compound  space group  case  theory  remark  emission peak if radiative (electron capture at charge 0) [eV]
ScAl7N8  Cm  Sr on Sc's site, an ordered alloy  r²SCAN with HSE06 band edges + a polaron self-interaction correction  such peaks were too low in GaN; this method missed its lab check on levels  2.63